1. gadolinium-doped Hf0.25Zr0.75O2 in the polar Pca2_1 phase, Gd on 6.25% of cation sites with compensating V_O on 1.56% of O sites, no applied stress, one quasirandom Zr23Hf7Gd2O63 supercell, single-domain homogeneous reversal by way of the T phase (P4_2/nmc): GGA-PBEsol (remark: the same calculation in r2SCAN+rVV10 missed its lab check; real films switch at far lower fields) forward-switching intrinsic Ec, from the steepest gradient of the energy–polarization path 8.6 MV/cm, homogeneous-switching coercive field from the path's steepest slope, backward 6.3 MV/cm
2. HBr on Br-precovered Mo(321) (7.2 Br/nm²), 1.11 nm² surface supercell: optB88-vdW//rev-vdW-DF2 (remark: the same calculation in rev-vdW-DF2 missed its lab check on clean surfaces) adsorption energy (negative values indicate binding) -0.31 eV, adsorption energy relative to that on the clean surface (positive = destabilized) 0.29 eV
3. reaction Al(iPr-amd)(C2H5)2* → Al(iPr-amd)(C2H5)* + C2H5* on Al/Cu-terminated η2-CuAl(001) (axes b < c < a), iPr-amd: N,N'-diisopropylacetamidinate: harmonic transition-state theory on RPBE//rev-vdW-DF2 (remark: the barrier may be too low, as DFT didn't follow the whole path; the reactant is unbound in this method, so this means little) log10 of the rate constant of the forward reaction in s⁻¹ at 200 °C 13.0, log10 of the rate constant of the forward reaction in s⁻¹ at 300 °C 13.1, log10 of the rate constant of the forward reaction in s⁻¹ at 400 °C 13.1
4. shorted capacitor of wurtzite AlN (0001) on Pt(111) and under Ti-ended TiN(111), 8 cation planes thick, fcc Pt and rock-salt TiN strained to fit the film, abrupt single-domain model, at the top electrode: r²SCAN+rVV10 (remark: this method missed its lab check; an electrode reconstructed; includes any change in the interface's bonding) change in electron Schottky barrier height on polarization reversal (P away from minus toward the electrode) -0.43 eV, effective electrode screening length (λ_eff) -0.014 Å
5. Si(OH)F2-CH2SiH3 Si-C bond oxidation by peracetic acid (PAA) in water, cluster model of SiC or SiCO, 3 extra explicit H2O, [etchant] = 1 M, multistep oxidation pathway: ωB97M-V/SMD//B3LYP-D4 (remark: this method missed its lab check; probably too high, as this functional overestimates saddles with a long O-O bond) gas-phase electronic term ΔE‡_gas of the Gibbs energy of activation at 25 °C 100.6 kJ/mol, solvation contribution to the Gibbs free energy of activation (implicit solvent, 25 °C) -41.9 kJ/mol, ΔZPE‡ at 25 °C 7.1 kJ/mol, thermal enthalpy contribution to ΔG‡ at 25 °C -1.5 kJ/mol, entropic contribution (−TΔS‡) to the Gibbs free energy of activation at 25 °C 59.3 kJ/mol
6. ZnO (zinc oxide), Si–Ag defect pair (Si_{Zn}–Ag_{Zn}), most stable configuration of each charge state: HSE (remark: not checked against measurements) charge-state +2 relaxation volume, Fermi level pinned to the valence band edge 7.0 Å^3, defect relaxation volume in charge state +2 at EF = E_CBM 12.2 Å^3, formation energy shift per percent of tensile biaxial (001) strain, q = +2, at EF = EV -164 meV/%, dE_f/dε for uniaxial stress ∥ [100] (ε > 0 in tension, q = +2, EF = E_VBM, min. over orientations) -66 meV/%, upper limit over orientations of the formation energy vs. tensile strain slope, uniaxial stress along [100], charge +2, Fermi energy at the valence band edge -24 meV/%
7. bare NiSi(010), in the setting Pnma, whose b is the shortest axis, surface Si atom (bonded to 4 Ni and Si, and to C of the adsorbate; 0.1 Å above the adsorbate-free surface's top heavy atom) beside intact adsorbed Cr(CO)6, coverage 0.89 per nm²: r²SCAN ΔSCF on r²SCAN+rVV10 geometries (remark: its lab check passed, but had no case like this; the thin slab distorts; the surface is metastable, as it has a lower form; at best metastable, as a reacted form is lower) EB(Si 2p3/2) (EF = 0, calibrated to one experimental line) 99.06 eV, ΔEB(Si 2p3/2) relative to the substrate line -0.50 eV, Si 2p3/2 XPS shift due to initial-state effects, measured from the substrate's own peak -0.48 eV, final-state component of the Si 2p3/2 CLS (referenced to the substrate line) -0.02 eV
8. a-In–Ga–Zn–O with cation ratio In:Ga:Zn = 3:1:2, O atom (neighbours Zn at 1.97 Å (which has 4 O), In at 2.09 Å (6 O), In at 2.22 Å (4 O), In at 2.33 Å (6 O); 3.73 Å from the defect) at an O vacancy holding one H (charge -1; as H on metal; the missing O was bonded to 3 In and 1 Ga; nearest metals In at 2.0 Å, Ga at 2.1 Å, In at 2.2 Å, In at 2.2 Å and Zn at 3.3 Å): r²SCAN (remark: not checked against measurements; a learned potential made the glass; it may ionize in a larger cell; metals trap two of the electrons, and in HSE06 such forms are almost never as stable as charge +1; without the cell's charged background, about 0.2 eV higher per unit of positive charge; with the core hole its sign may differ) initial-state ΔBE(O 1s) vs. the O mean in the defect-free film -0.34 eV, initial-state ΔBE(O 1s) vs. the same atom without the defect -0.39 eV
9. cubic ordered Mg0.125Zn0.875Se [F-43m, #216], Si on the Mg site, chemically ordered alloy: DD-RSH-CAM (2+/0) charge transition level above the VBM 2.25 eV, (2+/0) charge transition level below the CBM 0.95 eV
10. hexagonal La2O3 [P-3m1], Sb on La's site, net spin 1 μB at charge -1 and 0 μB at charge -2, in a metastable form at charge -2: HISS (remark: one charge is never the lowest (negative U); the host also self-traps holes; such barriers missed their lab check, and real ones can be far lower) nonradiative hole capture barrier in the Marcus approximation, charge state -2 before capture 1.72 eV
11. adsorbate-free Rh(111), band of the symmetric Rh-O stretch of O bonded to C and three Rh (mixed with the skeletal bend at Rh bonded to O and 9 Rh; one mode per cell) at the reacting site before the step OMe* + H* → MeOH (earlier: MeOH dissociates at a bond to H), 1.0 nm² supercell: rev-vdW-DF2 (remark: not checked against measurements) per-cell infrared absorption intensity for light polarized normal to the surface 0.8 km/mol
12. monoclinic ordered Ga0.125Al0.875N [Cm, #8], Ir on the Ga site, chemically ordered alloy: DD-RSH-CAM maximum stable charge state, q_max 2 e, lowest stable charge state q -3 e
13. reaction TaHCp2(NH)* → TaHCp2* + NH* on N-terminated ε-TaN(10-11): harmonic transition-state theory on optB88-vdW//rev-vdW-DF2 (remark: the same calculation in rev-vdW-DF2 missed its lab check on barriers) log10 of the rate constant of the forward reaction in s⁻¹ at 200 °C 6.3, log10 of the rate constant of the forward reaction in s⁻¹ at 300 °C 7.5, log10 of the rate constant of the forward reaction in s⁻¹ at 400 °C 8.4
14. Si (silicon), N–Ge defect pair (N_{i}–Ge_{Si}), total spin moment of 1 μB in the 0 charge state and 0 μB in the -1 charge state, with a metastable structure in the 0 charge state: r²SCAN total mass-weighted distortion ΔQ (0/-1) 1.98 amu^½ Å, maximum atomic displacement between charge states 0 and -1 0.38 Å
15. a-In–Ga–Zn–O with cation ratio In:Ga:Zn = 2:1:3, O atom (bonded to 2 In, 1 Ga and 1 Zn; 3.54 Å from the defect) at interstitial H (charge -1; as H on metal; nearest metals Zn at 1.7 Å, In at 1.9 Å, Zn at 2.9 Å, Zn at 3.4 Å and Ga at 3.5 Å): r²SCAN (remark: not checked against measurements; a learned potential made the glass; usually not the lowest form at this charge; includes a lasting rearrangement of the glass; without the cell's charged background, about 0.2 eV higher per unit of positive charge; with the core hole its sign may differ) initial-state ΔBE(O 1s) vs. the O mean in the defect-free film -0.25 eV, initial-state ΔBE(O 1s) vs. the same atom without the defect 0.00 eV
16. gallium zinc oxide (amorphous, 2 Ga per 1 Zn), Ga atom (bonded to 4 O; 3.83 Å from the defect) at interstitial H (charge -1; as H on metal; nearest metals Ga at 1.7 Å, Zn at 1.8 Å, Ga at 2.2 Å, Zn at 3.0 Å and Ga at 3.1 Å): HSE06 on r²SCAN geometries (remark: such values missed their lab check; a learned potential made the glass; usually not the lowest form at this charge; the sign means little, as η is near 1) ⁷¹Ga NMR quadrupolar coupling parameter C_Q 21.1 MHz
17. ordered Hf0.5Zr0.5O2 [Pc, #7], H–W defect pair (H_{i}–W_{Hf}), total spin moment of 2 μB in the +1 charge state and 1 μB in the 0 charge state, with a metastable structure in the +1 charge state: r²SCAN (remark: a lower electronic state was found; one vibration describes it poorly; such values missed their lab check) Huang–Rhys factor in charge state +1, starting from the geometry of charge state 0 33, energy of the effective phonon mode at charge +1, 1D configuration coordinate for the +1/0 transition 81 meV, energy of the effective phonon mode at charge 0, 1D configuration coordinate for the +1/0 transition 86 meV
18. hexagonal WC (tungsten carbide) [P-6m2, #187], Sn on the W site: r²SCAN (remark: not checked against measurements) defect formation energy of dissolved Sn, chemical potentials fixed by bulk Sn and bulk W 5.91 eV
19. porous organosilicate glass (SiCOH) with two methyl groups to three Si (modelled as Si27C18O45H54), reaction Si-CH3 + HBr → Si-Br + CH4 of one molecule with one Si-CH3 bond, at one 1.84 Å bond picked for a low transition state, with the attacked Si bonded to 3 O and 1 C, and the leaving C to 3 H and 1 Si at angles of 111°, 111° and 112° to the bond, with the molecule beside it, before it reacts: r²SCAN+rVV10 (remark: the glass is a bond-switching model) distance of the departing carbon atom from the attacked silicon atom 1.84 Å, d(Si–Br) between the attacked atom and the Br from the molecule 4.69 Å, d(Br_molecule–H_transferred) 1.44 Å, C(leaving)–H(transferred) distance 5.71 Å
20. Ga at the (10-12)[1-210] symmetric tilt grain boundary in hcp Ru, most stable site, one solute atom per 0.69 nm²: r²SCAN nearest Ru neighbor distance of the Ga solute 2.55 Å, net atomic charge of the Ga solute (Bader) 0.42 e, gallium solute atomic volume from Voronoi analysis 13.1 Å^3
21. antiferrodistortive STO, vacancy–Al defect pair (V_{O}–Al_{Ti}), charge +2, spin 1/2, on the O site with 4 Sr and 2 Ti at a mean 2.49 Å, about C1 symmetry, nucleus: O with 1 Al at 1.85 Å, 1 Ti at 1.93 Å and 3 Sr at 2.74 to 2.85 Å, 2.64 Å from the atom with the most spin, mean of 2 alike: DD-PBE0 on HSE06 geometries (remark: some of the distortion may be the host's own) ¹⁷O isotropic hyperfine coupling constant -0.90 MHz, electron–nuclear dipolar coupling constant T for ¹⁷O (A∥ = A_iso + 2T) -3.00 MHz, e²qQ/h for ¹⁷O -1.54 MHz, spin density integrated over the atom's Voronoi cell 0.015 electrons
22. cubic ZrN (zirconium nitride) [Fm-3m, #225], [100] tensile test at a constant confining pressure of 4 GPa, other stresses relaxed, stress and strain measured from the hydrostatically compressed state: RPBE true tensile stress σ at ε = 1% 4.56 GPa, true tensile stress σ at ε = 2.5% 10.6 GPa, true tensile stress σ at ε = 5% 18.6 GPa, true tensile stress σ at ε = 7.5% 24.4 GPa
23. β-Si3N4(0001) with 6.0 NH2 and 6.0 NH per nm², reaction N-H* + SiMe(OMe)3 → N-SiMe(OMe)2* + MeOH (first ligand exchange), 1.50 nm² cell: HSE06-D3(BJ)//r²SCAN+rVV10 with a ωB97M-V cluster correction (remark: not checked against measurements) pre-reaction adsorption energy (negative = energetically favorable) -0.69 eV, ΔE from infinitely separated reactants to infinitely separated products -0.15 eV, ΔE_rxn from separated reactants to products still adsorbed on the surface -0.27 eV, energy required to desorb the gaseous product 0.12 eV
24. (111)-oriented germanium in which every top surface atom carries one H atom, etch step (*Ge)GeH3 → *GeH + GeH2(g) (GeH2 leaving; once the site has reacted with 2 H2), 1.25 nm² supercell: r²SCAN+rVV10 (remark: its k-points omit Γ, so the gap may be too wide) position of the slab's highest filled level prior to reaction, with the vacuum level set to zero -4.74 eV, E_LUMO (slab, before reaction, vs. vacuum) -3.20 eV